DFT results

We ran r²SCAN+SOC on the (010) face of Al1 Ga2 Mg3 in Ibam (film 21.3 angstroms in thickness) (remark: doubtful) and found that its density of states within about 0.2 eV of the Fermi level is 0.295 states/eV per atom. We ran PBEsol on Al2 Co4 Nb1 Ti1 in P4̄m2 and found that its density of states within about 0.4 eV of the Fermi level is 0.836 states/eV per atom. We ran r²SCAN+rVV10 on Mg substituting for Ti in Te4 Ti1 Zr1 in P2/m (1/4 substitution) and found that its density of states within about 0.4 eV of the Fermi level is 0.302 states/eV per atom. When a neutral Ba-site vacancy (site 1 of 2) in Ba3 O9 Ta2 Zr1 in P4/mmm (vs. pure elements, 30 atoms/cell) is calculated with WC (remark: doubtful: it includes the strain energy of another functional's geometry), the formation energy is 2.94 eV. We ran TASK on the (101) face of scheelite ZrGeO₄ (film 8.8 angstroms in thickness) and found that its ionization energy is 6.20 eV. When a neutral Ni antisite on the Sb site (4-fold site) in La2 Ni4 Pd1 Sb3 in P4̄m2 (30-site supercell) is calculated with r²SCAN+rVV10, the density of states within about 0.4 eV of the Fermi level is 0.787 states/eV per atom. We ran HSE06 on the (100) face of Ca1 Hf1 O8 V2 in I4̄m2 (film 3.5 angstroms in thickness) and found that its electron affinity is 3.83 eV. When the (110) surface of Ca5Pd4Au in P4/mmm (9.9 Å film) is calculated with r²SCAN, the mean distance to the nearest neighbour is 2.911 Å, the distance between the film's outermost nuclei is 7.694 Å and the shortest distance between two atoms is 2.851 Å. When a neutral As-site vacancy (site 5 of 5) in As5 Ga2 In4 P1 in Pmm2 (vs. pure elements, 24 atoms/cell) is calculated with PET-OMat-S (machine-learned potential), the formation energy is 2.18 eV. We ran PBEsol on Zr substituting for Ti (8-fold site) in Rh3 Ti5 in P6₃/mcm (1/20 substitution) and found that its substitution energy is 0.49 eV. When In2 Ni4 Sr1 in I4/mcm is calculated with MACE-MPA-0 (machine-learned potential), the shear modulus (Hill average) is 27.79 GPa, the Young's modulus (Hill average) is 73.76 GPa, the elastic constant C11 is 108.4 GPa, the elastic constant C12 is 46.60 GPa, the elastic constant C13 is 49.26 GPa and the elastic constant C33 is 136.2 GPa. When B2 TiRu in Pm-3m is calculated with r²SCAN, the density of states within about 0.4 eV of the Fermi level is 0.249 states/eV per atom.